Simulation summary

Within r2SCAN meta-GGA, an atomically thin sheet of NbWTe2Se2 (remark: doubtful: it includes the strain energy of another functional's geometry) is found to have an E_mix (reference: NbWSe4 and NbWTe4 sheets of the same type) of 15.89 meV per atom.